| compound | symmetry | system | observed | method | remark | result |
|---|---|---|---|---|---|---|
| Pt₃Rh | Cmmm | - | - | revPBE | doubtful: it includes the strain energy of another functional's geometry | formation energy 0.03 eV per atom |
| NbSn₂ | Fddd | -2.4% uniaxial strain along [001] | - | vdW-DF2 | - | density of states within about 0.4 eV of the Fermi level 0.518 states/eV per atom |
| YTaAg2Cu8 | R3m | +1% biaxial strain in the (0001) plane | - | PBE | - | volume 14.7 Å³ per atom |
| Pb₃Si₇ | R3m | - | - | r²SCAN | - | calculated band gap 0.00 eV |
| GaAl₅P₆ | Pm | - | - | PBEsol | - | formation energy -0.54 eV per atom |
| CdSe | P63/mmc | - | CdSe (P63mc): shear modulus 15.3 GPa, Young's modulus 50 GPa | PBE | - | shear modulus (Hill average) 14.45 GPa; Young's modulus (Hill average) 39.32 GPa; energy relative to the P3221 structure -1.35 meV/atom |
| RhCuAl4 | P4/mmm | - | - | SevenNet-l3i5 (machine-learned potential) | without LO-TO splitting | highest zone-center phonon 379 cm⁻¹ |
| Pb2ZrTiO6 | Pmm2 | - | - | MACE-MPA-0 (machine-learned potential) | doubtful: it relaxed to a cell whose proportions differ from the given one's by over 8% | volume 14.7 Å³ per atom |